DFT results

trivanadium pentoxide (V3O5) (P-1, #2), Va_O (q = 0) center, 2i site at (0.27, 0.83, 0.55), O-rich conditions / r²SCAN+U / formation energy E_f: 5.1 eV
Y3GaS6 (Cmc21), Y on Ga's site, in the growth that favours it most / r²SCAN with HSE06 band edges / formation energy in the 0 charge state with the Fermi level at the valence band maximum: 1.43 eV / formation energy in the -1 charge state with the Fermi level at the valence band maximum: 4.62 eV / formation energy in the -2 charge state with the Fermi level at the valence band maximum: 6.75 eV
RhBi3 (Cmcm, #63) / r²SCAN+rVV10 / theoretical monolayer bandgap Eg: 0.00 eV
BeTe0.631Se0.369 (F-43m), random alloy / DFT-r2SCAN / cell volume per atom: 21 Å³/atom
V0.5Sc0.5B2 (P6/mmm), random alloy / DFT-r2SCAN / enthalpy of mixing: -10.7 meV/atom / regular-solution interaction parameter: -0.128 eV per shared site / density: 4.39 g/cm^3 / deviation from Vegard's law, (V − V_Vegard)/V_Vegard: -1.0 %
LiBa2Cu3O6 (Fmmm), (111) surface, ending in half a plane of Cu over O, from the bulk band edges / DFT-HSE06 / ionization potential: 5.4 eV
4H-carborundum, (C_i–Sc_Si) defect complex / DFT-HSE06 (remark: Sc_Si–C_i(+3) can rearrange into a lower defect; Sc_Si–C_i(+3) may not be converged) / metastable trap level Et − Ev (+3/+2): 0.27 eV / metastable trap depth Ec − Et (+3/+2): 2.87 eV
AgSbF6 (Ia-3), O on F's site / r²SCAN with HSE06 band edges (remark: further charges may be stable) / unpaired electron number in the q = 0 state: 1 / unpaired electron number in the q = -1 state: 0.00
Sc2CF2 (P-3m1), B on C's site, in the growth that favours it most / r²SCAN+rVV10 with HSE06 band edges / formation energy in the +1 charge state with the Fermi level at the valence band maximum: 0.89 eV / formation energy in the 0 charge state with the Fermi level at the valence band maximum: 1.42 eV / formation energy in the -1 charge state with the Fermi level at the valence band maximum: 2.51 eV
V2Ru3Zn(1 0 0) slab (P4/mmm, #123), top layer half a plane of Ru, then V2Zn / DFT-r2SCAN / E_vac − EF: 3.8 eV
selenium monosulfide (SeS) (Fddd, #70), (1 3 3)-oriented surface, top layer SeS, then SeS and SeS / r²SCAN+rVV10 / surface energy per unit area: 0.0 J m⁻²
CdSbS2Cl (Pnma), Sb vacancy / r²SCAN with HSE06 band edges (remark: further charges may be stable) / trap level Et − Ev (+3/+1): 0.35 eV / trap depth Ec − Et (+3/+1): 2.06 eV / trap level Et − Ev (+1/-1): 1.08 eV / trap depth Ec − Et (+1/-1): 1.33 eV / trap level Et − Ev (-1/-3): 1.08 eV / trap depth Ec − Et (-1/-3): 1.33 eV
La0.625Y0.375ScO3 (Pnma, #62), disordered solid solution / DFT-r2SCAN / enthalpy of mixing: 11.8 meV/atom / regular-solution interaction parameter: 0.252 eV per shared site / density: 5.47 g/cm^3 / deviation from Vegard's law, (V − V_Vegard)/V_Vegard: 0.2 %
CuAu-ordered Ga2AsP (P-4m2, #115), P_Ga center / r²SCAN with HSE06 band edges / unpaired electron number in the q = +2 state: 0.00 / unpaired electron number in the q = +1 state: 1 / unpaired electron number in the q = 0 state: 0.00 / unpaired electron number in the q = -1 state: 1
B0.733Ni0.267As (F-43m), random alloy / DFT-r2SCAN / mean nearest-neighbor B–As bond distance: 2.08 Å / mean nearest-neighbor Ni–As bond distance: 2.26 Å
MnCrF4(1 0 0) slab (P21/c, #14), top layer F, then Mn, from the bulk band edges / DFT-HSE06 / CBM depth below vacuum: 1.9 eV